| Compound | Symmetry | Functional | V/N [Å³/atom] |
|---|---|---|---|
| PtTaF6 | C2/m | DFT (LDA) | 13.4 |